Simulation summary

compound	symmetry	system	method	result
C10H8N6	P21/c	+2.25% shear strain between [100] and [010]	PET-MAD-S 1.6+D3(BJ) (machine-learned potential)	energy relative to the unstrained structure 0.115 meV per atom; shear stress 0.171 GPa
Ba2SiTeSe3	P21/m	-	r2SCAN	volume 32 Å³ per atom